| crystal | symmetry | system | theory | remark | result | expt. |
|---|---|---|---|---|---|---|
| ruthenium silicide Ru<sub>2</sub>Si | Pnma | (001) face, 7.4-Å-thick slab | optB86b-vdW | doubtful: it includes the strain energy of another functional's geometry | surface energy σ 2.72 J m-2 | - |
| intermetallic MgGaAl<sub>14</sub> | R-3m | - | GGA-PBEsol | - | DOS within ~0.4 eV of E<sub>F</sub> 0.368 states/eV per atom | - |
| PtCu2Al2 | C2/m | (001) surface, 8.9 Å film | GGA-PBE | - | DOS within ~0.2 eV of E<sub>F</sub> 0.323 states/eV per atom | - |
| ordered MoS<sub>1.5</sub>Se<sub>0.5</sub> | Cm | two-dimensional crystal, 2L | rev-vdW-DF2 | doubtful | ionization energy 5.96 eV | - |
| CuO | - | (101) film, about 8 Å thick | HSE06 hybrid DFT | - | calculated energy band gap 0.00 eV | - |
| HfPtSe<sub>3</sub>Te | P3m1 | Y<sub>Hf</sub>, 1 out of 4 | GGA-PBE | doubtful: it includes the strain energy of another functional's geometry | substitution energy -0.85 eV | - |
| hcp Ag | P63/mmc | (0001) surface, 4.8 Å film | WC | - | workfunction 4.72 eV | Ag (phase not stated): work function 4.64 eV (one particular crystal face) |
| Y2TaNbO8 | C2 | neutral Nb-on-Y antisite (site 1 of 2), 24-atom cell, from the pure elements | SevenNet-l3i5 (machine-learned potential) | - | energy of formation 5.58 eV | - |
| ordered InSe<sub>0.5</sub>S<sub>0.5</sub> | Pmn2<sub>1</sub> | - | GGA-PBE | - | B<sub>0</sub> 18 GPa | - |
| sodium bismuth titanium oxide NaBiTi<sub>2</sub>O<sub>6</sub> | C2/m | - | GGA-PBE | - | ΔE<sub>f</sub> -2.39 eV per atom | - |
| rhombohedral BaTiO<sub>3</sub> | - | K<sub>Ba</sub>, biaxial ε<sub>∥</sub> = -1% on (0001), doping level 1/7 | GGA-PBE | - | substitution energy 4.10 eV | - |
| indium aluminum oxide InAlO<sub>3</sub> | C2/m | - | GGA-PBE | doubtful | hole effective mass m<sub>h</sub>* harmonically averaged over directions 5.132 m0 | - |